Calculated properties

- V2NiRh5 [I4/mmm, no. 139]: r²SCAN field gradient Vzz (V) 1.40 ×10²¹ V/m², field gradient's asymmetry (V) 0.36, quadrupole coupling size (V) 1.76 MHz, highest NQR line (V) 0.372 MHz, field gradient Vzz (Ni) 0.20 ×10²¹ V/m², field gradient's asymmetry (Ni) 0.00
- C12H11BrN2O2 [P-1, no. 2]: r2SCAN+rVV10 shifted to the HSE06 gap computed onset above band gap 0.01 eV, onset of direct absorption at 10 per μm 3.44 eV, direct absorption at 589 nm 0.00 per μm, efficiency of an ideal solar cell 0.5 μm thick by direct absorption 1.7 %
- SrMgAgAl2 [Imm2, no. 44]: r²SCAN quadrupole coupling size (Mg) 1.44 MHz, highest NQR line (Mg) 0.431 MHz, field gradient Vzz (Ag) 6.30 ×10²¹ V/m², field gradient's asymmetry (Ag) 0.13
- YMgRhSi2 [C2/m, no. 12]: r²SCAN field gradient Vzz (Y) 3.43 ×10²¹ V/m², field gradient's asymmetry (Y) 0.75, field gradient Vzz (Mg) -1.09 ×10²¹ V/m², field gradient's asymmetry (Mg) 0.18, quadrupole coupling size (Mg) 5.22 MHz, highest NQR line (Mg) 1.56 MHz
- Ca13Sc6F43 [R3]: HSE06 sizes of the largest moments within atomic spheres (Sc) 0.13 μB
- MoNi6Zn [Pmm2, no. 25]: r²SCAN field gradient Vzz (Mo) -2.37 ×10²¹ V/m², field gradient's asymmetry (Mo) 0.61, quadrupole coupling size (Mo) 1.26 MHz, highest NQR line (Mo) 0.356 MHz, field gradient Vzz (Zn) 0.50 ×10²¹ V/m², field gradient's asymmetry (Zn) 0.62
- BaNi6As2 [P4/mmm, no. 123]: r²SCAN resistivity times mean free path along worst axis 37.6 ×10⁻¹⁶ Ω m², spin polarisation of current 47 %
- ScHfAg6 [Pmm2, no. 25]: r²SCAN interband ε2 (3 eV) 8.6, interband ε2 (5 eV) 7.1
- Sc4RuTe [P21/m]: r²SCAN states at the Fermi level per eV per atom of its element (Sc 3d) 0.88, states at the Fermi level per eV per atom of its element (Ru 4d) 0.22, states at the Fermi level per eV per atom of its element (Te 5s) 0.011, states at the Fermi level per eV per atom of its element (Te 5p) 0.071
- Sr2Mg2Bi3 [C2/m, no. 12]: r2SCAN+rVV10 shear modulus 22.8 GPa, Young's modulus 56.5 GPa, Poisson ratio 0.24, density 6.16 g/cm³, hydrostatic bulk modulus 35.5 GPa, universal anisotropy index 0.30
- C4H12Co2N2O8P2 [P-1, no. 2]: HSE06 sizes of the largest moments within atomic spheres (Co) 2.52 μB
- MnCo5 [Cmmm, no. 65]: r2SCAN + SOC magnetic anisotropy constant 1.34 MJ/m³, magnetic anisotropy energy 0.094 meV per magnetic atom, magnetic anisotropy field 1.6 T, magnetic hardness parameter 0.61, bound on the energy product 904 kJ/m³, spin magnetisation 2.13 T
- InAlSnF6 [Cm, no. 8]: r2SCAN + SOC valence spin splitting 6 meV, conduction spin splitting 14 meV, conduction spin splitting coefficient α 0.22 eV Å
- MgNbPd6 [P4/mmm, no. 123]: r²SCAN shear modulus 73.4 GPa, Young's modulus 193 GPa, Poisson ratio 0.31, density 10.3 g/cm³, hydrostatic bulk modulus 170 GPa, universal anisotropy index 0.81
- Bi3NbO7 [P-1, no. 2]: r²SCAN electrons per atom (filled shells, O 2p) 5.0, band centre from the valence band top (filled shells, O 2p) -2.68 eV
- HfTe3 [P2_1/m, no. 11]: r2SCAN+rVV10 field gradient Vzz (Hf) 5.65 ×10²¹ V/m², field gradient's asymmetry (Hf) 0.30, quadrupole coupling size (Hf) 460 MHz, highest NQR line (Hf) 97.7 MHz
- Na2Ca3PaS6 [C2/m, no. 12]: r²SCAN magnetisation 0.042 T
- Li3Tl2I5 [C2/m, no. 12]: r2SCAN+rVV10 shifted to the HSE06 gap refractive index at long wavelengths 2.15, electronic permittivity 4.61, refractive index at 589 nm 2.25, birefringence at long wavelengths 0.026, birefringence at 589 nm 0.034, Abbe number 15
- Ti6NiAl2 [P-62m, no. 189]: r²SCAN shear modulus 73.7 GPa, Young's modulus 186 GPa, Poisson ratio 0.26, density 4.57 g/cm³, hydrostatic bulk modulus 130 GPa, universal anisotropy index 0.02
- CsKGa2I8 [R-3, no. 148]: r2SCAN+rVV10 mean Bader basin volume (Cs) 42.5 Å³, mean Bader basin volume (K) 23.3 Å³, mean Bader basin volume (Ga) 15.3 Å³, mean Bader basin volume (I) 53.4 Å³
- Pt2AgGe4 [C2/m]: r²SCAN electrons per atom (filled shells, Ge 4p) 2.6, band centre from the Fermi level (filled shells, Ge 4p) -3.87 eV
- MgAuZn2 [Pmmn, no. 59]: r²SCAN interband ε2 (0.5 eV) 56, interband ε2 (0.75 eV) 74, interband ε2 (1 eV) 48, interband ε2 (1.25 eV) 29, interband ε2 (1.5 eV) 22, interband ε2 (2 eV) 27
- PdTi3S6 [R-3, no. 148]: r²SCAN field gradient Vzz (S) 4.86 ×10²¹ V/m², field gradient's asymmetry (S) 0.13, quadrupole coupling size (S) 8.16 MHz, highest NQR line (S) 4.09 MHz
- Y5Fe2 [C2/c, no. 15]: r²SCAN electrons per atom (filled shells, Y 4d) 2.1, band centre from the Fermi level (filled shells, Y 4d) -1.28 eV, electrons per atom (filled shells, Fe 3d) 6.8, band centre from the Fermi level (filled shells, Fe 3d) -2.13 eV